1. clean Si(001)-(2×1) surface, reaction SiH3Cl(g) → SiH2Cl* + H* (dissociative adsorption) at neighbouring atoms of two dimers in one row (bare Si and bare Si), surface supercell of 2.36 nm²: transition-state theory on rev-vdW-DF2//r²SCAN+rVV10 (remark: r2SCAN+rVV10 missed its lab check on barriers; the path was followed in a higher electronic state) base-10 logarithm of the per-site rate (s⁻¹, per free site) of barrier crossing from the gas at 1 Torr and 400 °C 2.5, base-10 logarithm of the per-site rate (s⁻¹, per free site) of barrier crossing from the gas at 1 Torr and 600 °C 2.4, base-10 logarithm of the per-site rate (s⁻¹, per free site) of barrier crossing from the gas at 1 Torr and 800 °C 2.4, base-10 logarithm of the per-site rate (s⁻¹, per free site) of barrier crossing from the gas at 1 Torr and 1000 °C 2.5, log₁₀ of the first-order rate constant for reaction from the adsorbed state, in s⁻¹, at 400 °C 10.5, log₁₀ of the first-order rate constant for reaction from the adsorbed state, in s⁻¹, at 600 °C 10.9
2. alpha-cristobalite SiO2 (101) surface, single silanol coverage 4.9 /nm², reaction O-Hf(MeCp)2(OMe)* + H2O → O-Hf(MeCp)2(OH)* + MeOH (co-reactant's ligand exchange; following O-H* + Hf(MeCp)2Me(OMe) → O-Hf(MeCp)2(OMe)* + CH4; the grafted Hf is bonded to one O of the surface), surface supercell of 1.63 nm²: transition-state theory on r²SCAN+rVV10 (remark: this method missed its lab check on barriers; a higher saddle may lie on the way) base-10 logarithm of the per-site rate (s⁻¹, per free site) of barrier crossing from the gas at 1 Torr and 100 °C -6.6, base-10 logarithm of the per-site rate (s⁻¹, per free site) of barrier crossing from the gas at 1 Torr and 200 °C -5.0, base-10 logarithm of the per-site rate (s⁻¹, per free site) of barrier crossing from the gas at 1 Torr and 300 °C -3.9, base-10 logarithm of the per-site rate (s⁻¹, per free site) of barrier crossing from the gas at 1 Torr and 400 °C -3.2, log₁₀ of the first-order rate constant for reaction from the adsorbed state, in s⁻¹, at 100 °C -5.0, log₁₀ of the first-order rate constant for reaction from the adsorbed state, in s⁻¹, at 200 °C -1.5
3. Si(001)-(2×1) with spectator H adatoms and a single P atom buried directly below the reaction site, reaction SiHCl3(g) → SiHCl2* + Cl* (dissociative adsorption) at the two atoms of one dimer (bare Si and bare Si), surface supercell of 2.36 nm²: transition-state theory on rev-vdW-DF2//r²SCAN+rVV10 (remark: r2SCAN+rVV10 missed its lab check on barriers) base-10 logarithm of the per-site rate (s⁻¹, per free site) of barrier crossing from the gas at 1 Torr and 400 °C 1.0, base-10 logarithm of the per-site rate (s⁻¹, per free site) of barrier crossing from the gas at 1 Torr and 600 °C 1.0, base-10 logarithm of the per-site rate (s⁻¹, per free site) of barrier crossing from the gas at 1 Torr and 800 °C 1.0, base-10 logarithm of the per-site rate (s⁻¹, per free site) of barrier crossing from the gas at 1 Torr and 1000 °C 1.1, log₁₀ of the first-order rate constant for reaction from the adsorbed state, in s⁻¹, at 400 °C 9.4, log₁₀ of the first-order rate constant for reaction from the adsorbed state, in s⁻¹, at 600 °C 9.8
4. otherwise H-covered Si(001) with a (2×1) reconstruction, reaction SiH3Cl(g) → SiH3* + Cl* (dissociative adsorption) at the two atoms of one dimer (bare Ge and bare Ge), surface supercell of 2.36 nm²: transition-state theory on RPBE//r²SCAN+rVV10 (remark: r2SCAN+rVV10 missed its lab check on barriers) base-10 logarithm of the per-site rate (s⁻¹, per free site) of barrier crossing from the gas at 1 Torr and 400 °C -2.6, base-10 logarithm of the per-site rate (s⁻¹, per free site) of barrier crossing from the gas at 1 Torr and 600 °C -1.5, base-10 logarithm of the per-site rate (s⁻¹, per free site) of barrier crossing from the gas at 1 Torr and 800 °C -0.8, base-10 logarithm of the per-site rate (s⁻¹, per free site) of barrier crossing from the gas at 1 Torr and 1000 °C -0.2
5. bare rutile TiO2(110), etch step CH2F2(g) → CH2F (on 1 O and 1 Ti) + F (on 1 Ti) (CH2F2 breaking its C-F bond), 1.15 nm² cell: transition-state theory on rev-vdW-DF2//r²SCAN+rVV10 (remark: not checked against measurements; sensitive to the slab's thickness) log10 of the rate per empty site in s⁻¹ for gas-phase reactant at 1 Torr crossing the barrier at 25 °C -13.2, log10 of the rate per empty site in s⁻¹ for gas-phase reactant at 1 Torr crossing the barrier at 250 °C -7.0, log10 of the rate per empty site in s⁻¹ for gas-phase reactant at 1 Torr crossing the barrier at 600 °C -3.4, log10 of the first-order rate constant in s⁻¹ for reaction of the adsorbed reactant at 25 °C -10.8, log10 of the first-order rate constant in s⁻¹ for reaction of the adsorbed reactant at 250 °C -0.7, log10 of the first-order rate constant in s⁻¹ for reaction of the adsorbed reactant at 600 °C 4.8
6. clean germanium (001) 2×1 surface under an equibiaxial in-plane strain of +1.5%, reaction Ge2H6(g) → GeH3* + GeH3* (dissociative adsorption; the two halves go to the two atoms of one dimer) at whichever two nearby dimer atoms give the lowest path (bare Ge and bare Ge), surface supercell of 2.64 nm²: transition-state theory on RPBE//r²SCAN+rVV10 (remark: r2SCAN+rVV10 missed its lab check on barriers; a lower path may exist) base-10 logarithm of the per-site rate (s⁻¹, per free site) of barrier crossing from the gas at 1 Torr and 300 °C -7.8, base-10 logarithm of the per-site rate (s⁻¹, per free site) of barrier crossing from the gas at 1 Torr and 400 °C -6.3, base-10 logarithm of the per-site rate (s⁻¹, per free site) of barrier crossing from the gas at 1 Torr and 500 °C -5.2
7. amorphous Al2O3 with 7.2 F/nm², ligand transfer F* + Hhfac → hfac* + HF, which hands hfac to a top Al atom (originally bonded to 2 O and 2 F), cell area 1.11 nm²: transition-state theory on r²SCAN+rVV10 (remark: this method missed its lab check on barriers; a lower path may exist; one patch of a glass that a learned potential made; the barrier may be largely the molecule's release from another site; the surface is metastable, as it has a lower form) log10 of the rate per empty site in s⁻¹ for gas-phase reactant at 1 Torr crossing the barrier at 250 °C 0.5, log10 of the rate per empty site in s⁻¹ for gas-phase reactant at 1 Torr crossing the barrier at 350 °C 0.3, log10 of the first-order rate constant in s⁻¹ for reaction of the adsorbed reactant at 150 °C -1.5, log10 of the first-order rate constant in s⁻¹ for reaction of the adsorbed reactant at 250 °C 1.2, log10 of the first-order rate constant in s⁻¹ for reaction of the adsorbed reactant at 350 °C 3.1
8. clean Si(001)-(2×1) surface, reaction SiH3CH3(g) → SiH2CH3* + H* (dissociative adsorption; SiH2CH3 goes to the C atom and H to the Si atom) at the two atoms of one dimer (bare Si and bare C), surface supercell of 2.36 nm²: transition-state theory on RPBE//r²SCAN+rVV10 (remark: r2SCAN+rVV10 missed its lab check on barriers) base-10 logarithm of the per-site rate (s⁻¹, per free site) of barrier crossing from the gas at 1 Torr and 400 °C -0.8, base-10 logarithm of the per-site rate (s⁻¹, per free site) of barrier crossing from the gas at 1 Torr and 600 °C -0.2, base-10 logarithm of the per-site rate (s⁻¹, per free site) of barrier crossing from the gas at 1 Torr and 800 °C 0.3, base-10 logarithm of the per-site rate (s⁻¹, per free site) of barrier crossing from the gas at 1 Torr and 1000 °C 0.6
9. GaN(0001)-(2×2):H with N adatoms, reaction Ga(CH3)3(g) + H* → Ga(CH3)2* + CH4(g) (exchange with a surface group; the molecule's C atom bonds to the surface group's H atom, and the rest of the molecule stays on the surface) at a surface N adatom, surface supercell of 1.05 nm²: transition-state theory on ωB97M-V//r²SCAN+rVV10 (remark: not checked against measurements; a lower path may exist) base-10 logarithm of the per-site rate (s⁻¹, per free site) of barrier crossing from the gas at 1 Torr and 700 °C -2.9, base-10 logarithm of the per-site rate (s⁻¹, per free site) of barrier crossing from the gas at 1 Torr and 900 °C -2.2, base-10 logarithm of the per-site rate (s⁻¹, per free site) of barrier crossing from the gas at 1 Torr and 1100 °C -1.7
10. H-covered In0.5Ga0.5P(001)-2×2, reaction AsH3(g) + H* → AsH2* + H2(g) (exchange with a surface group; the molecule's H atom bonds to the surface group's H atom, and the rest of the molecule stays on the surface) at a surface P atom, one H on each dimer, 1.28 nm² cell: transition-state theory on r²SCAN+rVV10 (remark: not checked against measurements; one random arrangement of the alloy) base-10 logarithm of the per-site rate (s⁻¹, per free site) of barrier crossing from the gas at 1 Torr and 400 °C -5.6, base-10 logarithm of the per-site rate (s⁻¹, per free site) of barrier crossing from the gas at 1 Torr and 550 °C -4.1, base-10 logarithm of the per-site rate (s⁻¹, per free site) of barrier crossing from the gas at 1 Torr and 700 °C -3.0, log₁₀ of the first-order rate constant for reaction from the adsorbed state, in s⁻¹, at 400 °C 1.8, log₁₀ of the first-order rate constant for reaction from the adsorbed state, in s⁻¹, at 550 °C 3.6, log₁₀ of the first-order rate constant for reaction from the adsorbed state, in s⁻¹, at 700 °C 4.8
11. clean Ti(0001) slab, etch step CHF3(g) → CHF (on 3 Ti) + 2 F (each on 3 Ti) (CHF3 breaking its C-F bond), cell area 1.19 nm²: transition-state theory on RPBE//r²SCAN+rVV10 (remark: not checked against measurements; its electronic state is in doubt; r2SCAN+rVV10's magnetism here may be an artefact) log10 of the rate per empty site in s⁻¹ for gas-phase reactant at 1 Torr crossing the barrier at 25 °C -11.4, log10 of the rate per empty site in s⁻¹ for gas-phase reactant at 1 Torr crossing the barrier at 250 °C -5.3, log10 of the rate per empty site in s⁻¹ for gas-phase reactant at 1 Torr crossing the barrier at 600 °C -1.8
12. YF3(010), ligand transfer F* + SiCl2(CH3)2 → Cl* + SiFCl(CH3)2, which hands Cl to a top Y atom (originally bonded to 8 F), cell area 1.66 nm²: transition-state theory on RPBE//r²SCAN+rVV10 (remark: r2SCAN+rVV10 missed its lab check on barriers; a higher saddle may lie on the way; the saddle covers only a later part of the step) log10 of the rate per empty site in s⁻¹ for gas-phase reactant at 1 Torr crossing the barrier at 150 °C -14.2, log10 of the rate per empty site in s⁻¹ for gas-phase reactant at 1 Torr crossing the barrier at 250 °C -11.3, log10 of the rate per empty site in s⁻¹ for gas-phase reactant at 1 Torr crossing the barrier at 350 °C -9.4
13. hydrogen-terminated AlN(000-1) surface, reaction In(CH3)3(g) + H* → In(CH3)2* + CH4(g) (exchange with a surface group; the molecule's C atom bonds to the surface group's H atom, and the rest of the molecule stays on the surface) at a surface N atom, θ_H = 0.75 ML, cell area 1.00 nm²: transition-state theory on ωB97M-V//r²SCAN+rVV10 (remark: not checked against measurements) base-10 logarithm of the per-site rate (s⁻¹, per free site) of barrier crossing from the gas at 1 Torr and 1100 °C 1.3, base-10 logarithm of the per-site rate (s⁻¹, per free site) of barrier crossing from the gas at 1 Torr and 1350 °C 1.3, base-10 logarithm of the per-site rate (s⁻¹, per free site) of barrier crossing from the gas at 1 Torr and 1600 °C 1.2, log₁₀ of the first-order rate constant for reaction from the adsorbed state, in s⁻¹, at 1100 °C 8.5, log₁₀ of the first-order rate constant for reaction from the adsorbed state, in s⁻¹, at 1350 °C 9.4, log₁₀ of the first-order rate constant for reaction from the adsorbed state, in s⁻¹, at 1600 °C 10.0
14. clean bixbyite-type In2O3(111), etch step CHF3(g) → CHF2 (on 1 O) + F (on 2 In) (CHF3 breaking its C-F bond), in-plane cell area of 1.78 nm²: transition-state theory on RPBE//r²SCAN+rVV10 (remark: not checked against measurements) log10 reaction rate (s⁻¹ per free site, from gas, 1 Torr, 25 °C) -26.9, log10 reaction rate (s⁻¹ per free site, from gas, 1 Torr, 250 °C) -14.1, log10 reaction rate (s⁻¹ per free site, from gas, 1 Torr, 600 °C) -6.9
15. chlorinated monoclinic HfO2(-111), with 2.3 terminal Cl and 6.9 bridging Cl per nm², etch step *HfCl3 + HF(g) → *HfCl3-F + H (on 1 O) (HF splitting its H-F bond), 1.31 nm² cell: transition-state theory on RPBE//r²SCAN+rVV10 (remark: not checked against measurements; includes the strain of a crowded layer) log10 of the rate per empty site in s⁻¹ for gas-phase reactant at 1 Torr crossing the barrier at 25 °C -20.5, log10 of the rate per empty site in s⁻¹ for gas-phase reactant at 1 Torr crossing the barrier at 250 °C -10.8, log10 of the rate per empty site in s⁻¹ for gas-phase reactant at 1 Torr crossing the barrier at 600 °C -5.6
16. monolayer MoS2, with one top S in 16 missing, etch step HBr(g) → Br (on 1 Mo) + H (on 2 Mo) (HBr splitting its H-Br bond, starting over Mo and S), 1.40 nm² cell: transition-state theory on r²SCAN+rVV10 (remark: not checked against measurements) log10 of the rate per empty site in s⁻¹ for gas-phase reactant at 1 Torr crossing the barrier at 25 °C -0.4, log10 of the rate per empty site in s⁻¹ for gas-phase reactant at 1 Torr crossing the barrier at 250 °C 1.1, log10 of the rate per empty site in s⁻¹ for gas-phase reactant at 1 Torr crossing the barrier at 600 °C 2.2, log10 of the first-order rate constant in s⁻¹ for reaction of the adsorbed reactant at 25 °C 4.8, log10 of the first-order rate constant in s⁻¹ for reaction of the adsorbed reactant at 250 °C 8.1, log10 of the first-order rate constant in s⁻¹ for reaction of the adsorbed reactant at 600 °C 9.9
17. hydrogen-covered Si0.25Ge0.75 (001) surface with 2×1 periodicity, apart from the reaction site, with in-plane lattice constrained to silicon (ε = −3.0%), reaction Si2H6(g) → SiH3* + SiH3* (dissociative adsorption) at the two atoms of one dimer (bare Si and bare Si), surface supercell of 2.36 nm²: transition-state theory on RPBE//r²SCAN+rVV10 (remark: r2SCAN+rVV10 missed its lab check on barriers; one random arrangement of the alloy) base-10 logarithm of the per-site rate (s⁻¹, per free site) of barrier crossing from the gas at 1 Torr and 300 °C -6.6, base-10 logarithm of the per-site rate (s⁻¹, per free site) of barrier crossing from the gas at 1 Torr and 400 °C -5.3, base-10 logarithm of the per-site rate (s⁻¹, per free site) of barrier crossing from the gas at 1 Torr and 500 °C -4.4
18. clean Al(111) slab, etch step CCl4(g) → CCl3 (near the surface, with no covalent bond to it) + Cl (on 1 Al) (CCl4 breaking its C-Cl bond), cell area 1.10 nm²: transition-state theory on RPBE//r²SCAN+rVV10 (remark: not checked against measurements; the path was followed in a higher electronic state) log10 of the rate per empty site in s⁻¹ for gas-phase reactant at 1 Torr crossing the barrier at 600 °C 0.5
19. InF3(01-12), ligand transfer F* + SiCl4 → Cl* + SiFCl3, which hands Cl to a top In atom (originally bonded to 6 F), cell area 1.17 nm²: transition-state theory on rev-vdW-DF2//r²SCAN+rVV10 (remark: r2SCAN+rVV10 missed its lab check on barriers) log10 of the rate per empty site in s⁻¹ for gas-phase reactant at 1 Torr crossing the barrier at 150 °C 0.4, log10 of the rate per empty site in s⁻¹ for gas-phase reactant at 1 Torr crossing the barrier at 250 °C 0.6, log10 of the rate per empty site in s⁻¹ for gas-phase reactant at 1 Torr crossing the barrier at 350 °C 0.7, log10 of the first-order rate constant in s⁻¹ for reaction of the adsorbed reactant at 150 °C 8.1, log10 of the first-order rate constant in s⁻¹ for reaction of the adsorbed reactant at 250 °C 8.9, log10 of the first-order rate constant in s⁻¹ for reaction of the adsorbed reactant at 350 °C 9.4
20. clean Pd(111) slab, etch step SF6(g) → F (on 1 Pd) + F (on 3 Pd) + SF4 (on 1 Pd), where the SF4 is held only through its F, with no bond from its S to the surface (SF6 breaking its S-F bond), cell area 1.05 nm²: transition-state theory on rev-vdW-DF2//r²SCAN+rVV10 (remark: not checked against measurements; its electronic state is in doubt) log10 of the rate per empty site in s⁻¹ for gas-phase reactant at 1 Torr crossing the barrier at 25 °C -1.1, log10 of the rate per empty site in s⁻¹ for gas-phase reactant at 1 Torr crossing the barrier at 250 °C 1.3, log10 of the rate per empty site in s⁻¹ for gas-phase reactant at 1 Torr crossing the barrier at 600 °C 3.0, log10 of the first-order rate constant in s⁻¹ for reaction of the adsorbed reactant at 25 °C 6.6, log10 of the first-order rate constant in s⁻¹ for reaction of the adsorbed reactant at 250 °C 9.9
21. NH2/NH-terminated β-Si3N4(0001) (6.0 and 6.0 nm⁻², respectively), reaction N-SiH2I* + N → N-SiHI* + NH (hydrogen abstraction by a radical; following N-H* + SiH2I2 → N-SiH2I* + HI; the grafted Si is bonded to one NH of the surface), simulation cell of area 1.50 nm²: transition-state theory on r²SCAN+rVV10 (remark: not checked against measurements) log10 reaction rate (s⁻¹ per free site, from the gas, 1 Torr, 100 °C) 2.4, log10 reaction rate (s⁻¹ per free site, from the gas, 1 Torr, 200 °C) 2.9, log10 reaction rate (s⁻¹ per free site, from the gas, 1 Torr, 300 °C) 3.2, log10 reaction rate (s⁻¹ per free site, from the gas, 1 Torr, 400 °C) 3.5
22. amorphous Si2N2O with 1.7 NH2, 3.4 OH and 3.4 NH per nm², etch step (*NH)2(*O)Si(OH) + H2O(g) → (*NH)(*O)Si(OH)2 + *NH2 (H2O breaking the Si-N back bond), at the Si that starts bonded to O at 1.62, O at 1.66, N at 1.70 and N at 1.73 Å, whose 1.73 Å bond breaks, 1.18 nm² cell: transition-state theory on RPBE//r²SCAN+rVV10 (remark: r2SCAN+rVV10 missed its lab check on barriers; its edge-sharing tetrahedra may be unusually reactive; one patch of a glass that a learned potential made; one site of one small amorphous model; the surface is metastable, as it has a lower form) log10 reaction rate (s⁻¹ per free site, from gas, 1 Torr, 25 °C) -19.1, log10 reaction rate (s⁻¹ per free site, from gas, 1 Torr, 250 °C) -10.3, log10 reaction rate (s⁻¹ per free site, from gas, 1 Torr, 600 °C) -5.6, base-10 logarithm of the first-order rate constant in s⁻¹ for reaction of the adsorbed reactant at 25 °C -12.2, base-10 logarithm of the first-order rate constant in s⁻¹ for reaction of the adsorbed reactant at 250 °C -1.9